Computed values

crystal; space group; case; functional; remark; result
single Ge interstitial in amorphous sp² BN; -; charge state 0, ground-state site in each structural model, averaged over models; r²SCAN+rVV10 on r²SCAN geometries; "not checked against measurements; the glass is a bond-switching model; the guest binds to a flaw of the glass in some cells; the glass settled further in some cells"; "E_sol (ref. bulk Ge) -0.34 eV; E_sol vs. isolated Ge atom -4.40 eV"
m-ZrO2; -; N_O defect, 3-coordinate O site, mean O–Zr bond length 2.09 Å, spin-only moments 0 μB (charge +1) and 1 μB (charge 0); DD-r²SCAN; one charge is never the lowest (negative U); "generalised configuration coordinate offset ΔQ between the +1 and 0 charge states 5.49 amu^½ Å; largest shift in atomic position between the relaxed +1 and 0 charge states 0.86 angstrom"
adsorbate-free Co(0001); -; "surface Co atom (bonded to 9 Co, and to O of the adsorbate; 0.2 Å above the adsorbate-free surface's top heavy atom) beside intact adsorbed MeSO3H, at a coverage of 1.19/nm²"; r²SCAN ΔSCF on r²SCAN+rVV10 geometries; "its lab check passed, but had no case like this; its calibration, in a metal, may not carry over; at best metastable, as a reacted form is lower; about the mean of a spin-split line"; Co 2p3/2 binding energy (referenced to the Fermi level, calibrated to one measured line) 778.28 eV
Cd-doped InAlP2 (P-4m2, 6.25% of Al sites substituted, 6.8×10²⁰ cm⁻³); -; periodically doped ordered alloy, neutral impurities, r2SCAN cell parameters from before doping, excluding SOC; LAK on r²SCAN geometries; "the same calculation in HSE06 missed its lab check; the mass is rough, as the band is strongly mixed"; "optical m* for p-type carriers 0.773 m_e; unscreened free-carrier plasma energy 1.10 eV"
amorphous InZnO_x (In/Zn = 5/1); -; "In atom (bonded to 5 O; 3.64 Å from the defect) at an O vacancy holding one H (charge +1; as H on metal; the missing O was bonded to 3 In; nearest metals In at 1.9 Å, In at 2.0 Å, In at 2.1 Å, In at 3.6 Å and In at 3.7 Å)"; HSE06 on r²SCAN geometries; "such values missed their lab check, which had only other elements; a learned potential made the glass; the sign means little, as η is near 1"; C_Q(¹¹⁵In) 90 MHz
phosphosilicate glass (PSG) with P:Si = 1:8 (Si32P4O74 model); -; reaction Si-O + CH3OH → Si-OCH3 + H-O of one molecule with one Si-O bond, one 1.63 Å bond screened for low saddle-point and product energies, nearest neighbours 4 O for the attacked Si and 2 Si for the leaving O, whose bond angle is 126°; r²SCAN+rVV10; "this method missed its lab check on reaction energies; the glass is a bond-switching model"; overall reaction energy from the free gas molecule and guest-free glass to the product (negative if downhill) -0.67 eV
monoclinic HfO2; P2_1/c, No. 14; nearest-neighbor Sc_Hf–F_O pair, charge 0, on the O site with 3 Hf at 2.04 to 2.14 Å, atom: Hf with 6 O at 2.03 to 2.22 Å and 1 F at 2.13 Å, 2.1 Å from the defect; r²SCAN ΔSCF; "such values missed their lab check, which had only other elements; the frozen core may make Hf's shifts 10 to 20% too large"; "Hf 4f XPS chemical shift relative to the defect-free host 0.29 eV; Hf 4f BE shift due to initial-state effects, relative to the perfect lattice 0.26 eV; final-state contribution to the Hf 4f core-level shift relative to the perfect crystal 0.03 eV"
reaction RhCl(CO)2* → Rh(CO)2* + Cl* on Si-terminated MnP-type RhSi(011) (axes b < a < c) precovered with 7.6 Cl per nm²; -; cell cross-section 1.58 nm^2; optB88-vdW//rev-vdW-DF2; "the same calculation in rev-vdW-DF2 missed its lab check on clean surfaces' barriers; the layer rearranges into a higher form than its reference, and a lower one may exist"; ETS(covered) − ETS(clean), both relative to the gas phase 1.49 eV
adsorbed N2 on θ-CuAl2(101) with mixed Al/Cu termination; -; -; detailed balance with unit sticking on rev-vdW-DF2; this method missed its lab check on binding energies; "log10 k_des(200 °C) in s⁻¹ 12.4; log10 k_des(300 °C) in s⁻¹ 12.4; log10 k_des(400 °C) in s⁻¹ 12.3"
freestanding corundum-type Al2O3 (α phase, R-3c) nanosheet with (10-10) faces and a thickness of 12 cation layers; -; nitrogen incorporated at both surfaces, 2 × (2 N replacing 3 O) per side in each 62 Å² surface cell, axes of the 4.8 × 4.8 × 13.0 Å cell; r²SCAN+rVV10; not checked against measurements; "average interatomic distance from N to its 4 cation neighbours inside the film 1.92 angstrom; mean Bader charge of N bound to 4 cations inside the film -2.37 e"
antiferrodistortive TiSrO3; -; nearest-neighbor H_i–Mg_Ti pair, charge -1, atom: Sr with 1 H at 2.43 Å and 12 O at 2.57 to 3.00 Å, 2.4 Å from the defect; HSE06 ΔSCF on r²SCAN geometries; such values missed their lab check, which had only other elements; Sr 3d XPS chemical shift relative to the defect-free host -0.03 eV
rhombohedral AlLaO3; -; nearest-neighbor V_O–Hf_Al pair, energetically preferred configuration in each charge state; hybrid DFT (HSE06); "rough, as the host's stress is far from linear; the supercell may bias an open shell's anisotropy; not checked against measurements"; "P_min (q = 0), lowest principal value of the elastic dipole tensor Pij (P > 0 for expansion) 12.9 eV; second-largest principal component of the elastic dipole tensor for charge state 0 (positive if the defect expands the lattice) 14.2 eV; maximum eigenvalue of the elastic dipole tensor Pij for q = 0 (positive = expansive) 20.3 eV"
Al-terminated D023-ZrAl3(110) slab with adsorbed atomic H; -; cell cross-section 1.47 nm^2; rev-vdW-DF2; not checked against measurements; "average formation energy per adsorbate at a coverage of 0.7 nm⁻², relative to gas-phase H2 -0.28 eV; average formation energy per adsorbate at a coverage of 4.1 nm⁻², relative to gas-phase H2 -0.27 eV; average formation energy per adsorbate at a coverage of 6.1 nm⁻², relative to gas-phase H2 -0.23 eV; average formation energy per adsorbate at a coverage of 8.2 nm⁻², relative to gas-phase H2 -0.20 eV; average formation energy per adsorbate at a coverage of 12.2 nm⁻², relative to gas-phase H2 -0.12 eV; average formation energy per adsorbate at a coverage of 20.4 nm⁻², relative to gas-phase H2 -0.06 eV"
an O vacancy with added N near the interface of amorphous HfO2 on amorphous In2O3; -; 2.0 Å into the amorphous HfO2 from interface 1; hybrid DFT (HSE06); "one site in one model; the passivant doesn't stay bonded at the defect"; "total spin magnetic moment (q = +5) 0.00 Bohr magnetons; shortest bond length of the N atom, to O, charge state +5 1.238 angstrom; IAO charge on the nitrogen atom (q = +5) 0.34 e"
bixbyite In2O3; -; nearest-neighbor N_O–Ge_In pair, energetically preferred configuration in each charge state; DD-r²SCAN; "the supercell may bias an open shell's anisotropy; not checked against measurements"; "minimum dE_f/dε over defect orientations for biaxial tensile strain in the (001) plane, q = +3, EF at the VBM -112 meV/%; (dE_f/dε_∥)_max over orientations, (001) biaxial strain, tension positive, q = +3, EF = E_VBM 73 meV/%; strain sensitivity of the defect formation energy under [110] uniaxial tensile stress, signed minimum over orientations (q = +3, Fermi level at VBM) -85 meV/%; maximum strain derivative of the defect formation energy over orientations, uniaxial tension along [110], charge state +3, Fermi level at the VBM 56 meV/%"
3C-SiC; -; F_C defect, spin state with total moment 1 μB for defect charge +2 and 0 μB for defect charge +1; hybrid DFT (HSE06); such values missed their lab check; "Franck–Condon shift dFC in charge state +2, from the geometry of charge state +1 1.09 eV; Franck–Condon shift dFC in charge state +1, from the geometry of charge state +2 0.40 eV"